{"compound": "D03 Fe3Ga", "space_group": "Fm-3m, no. 225", "system": "(210)-oriented surface", "method": "r2SCAN", "surface energy [J/m²]": 1.97}
{"compound": "Rb2HfO3", "space_group": "Cmcm", "system": "(110) surface", "method": "r2SCAN", "surface energy [J/m²]": 0.39}
{"compound": "In3MgSc4", "space_group": "Pmma, no. 51", "system": "(001)-oriented surface", "method": "r2SCAN+rVV10", "surface energy [J/m²]": 1.32}
{"compound": "Nb3S3Se", "space_group": "P21/m, no. 11", "system": "(100)-oriented surface", "method": "r2SCAN+rVV10", "surface energy [J/m²]": 0.94}
{"compound": "Bi8La4Zn3", "space_group": "I-42m, no. 121", "system": "(112)-oriented surface", "method": "r2SCAN", "surface energy [J/m²]": 0.61}
{"compound": "orthorhombic CrO3Sm", "system": "(001)-oriented surface", "method": "r2SCAN+U", "surface energy [J/m²]": 1.78}
{"compound": "BiS6Sc3", "space_group": "P21/m, no. 11", "system": "(10-1)-oriented surface", "method": "r2SCAN+rVV10", "surface energy [J/m²]": 0.64}
{"compound": "Ag3AlMg", "space_group": "P21/c, no. 14", "system": "(121)-oriented surface", "method": "r2SCAN", "surface energy [J/m²]": 0.94}
{"compound": "Al8CoZr2", "space_group": "P4/mmm, no. 123", "system": "(112)-oriented surface, without spin polarization", "method": "r2SCAN", "surface energy [J/m²]": 1.56}
{"compound": "AlCr3Mg2S8", "space_group": "R-3m, no. 166", "system": "(11-23)-oriented surface", "method": "r2SCAN", "remark": "may be polar", "surface energy [J/m²]": 0.91}
{"compound": "ludwigite-type BCrNi2O5", "system": "(201)-oriented surface", "method": "r2SCAN+U", "remark": "may be polar", "surface energy [J/m²]": 1.48}
{"compound": "wurtzite-derived GeMgN2", "system": "(010)-oriented surface", "method": "PBEsol", "surface energy [J/m²]": 1.80}
{"compound": "La2Fe2S5", "space_group": "Cmc21", "system": "(041) surface", "method": "r2SCAN", "remark": "may be polar", "surface energy [J/m²]": 0.73}
{"compound": "Rh6Si4Sr", "space_group": "P-6m2, no. 187", "system": "(11-20)-oriented surface", "method": "r2SCAN", "surface energy [J/m²]": 2.03}
{"compound": "Sn4Sr", "space_group": "Cmcm, no. 63", "system": "(130)-oriented surface", "method": "r2SCAN", "surface energy [J/m²]": 0.47}
{"compound": "CdCsIn3", "space_group": "I4mm, no. 107", "system": "(105)-oriented surface", "method": "r2SCAN+rVV10", "surface energy [J/m²]": 0.58}